Computed values

RbGe3TaO9 in P-6c2
functional: r²SCAN
remark: signs depend on the cell's orientation
piezoelectric strain coefficient (d22): -0.2 pC/N